Simulation summary

low-density amorphous InGaZnO4 (5.53 g/cm³), In atom (with a share of the trapped electrons; neighbours O at 2.10, 2.17, 2.23 and 2.36 Å; nearest metal In at 2.80 Å; 4.63 Å from the defect) at interstitial H (charge -1; as a hydroxyl; nearest metals Ga at 2.4 Å, In at 2.6 Å, In at 2.8 Å, Ga at 2.8 Å and In at 2.8 Å) by r2SCAN meta-GGA (remark: not checked against measurements; a learned potential made the glass; the structure isn't a minimum in HSE06; metals trap two of the electrons, and in HSE06 such forms are almost never as stable as charge +1; includes a lasting rearrangement of the glass; without the cell's charged background, about 0.2 eV higher per unit of positive charge; with the core hole its sign may differ) → initial-state In 1s binding energy relative to the average for indium in the defect-free film 0.25 eV, initial-state In 1s core-level binding energy shift relative to the same atom in the defect-free structure 0.03 eV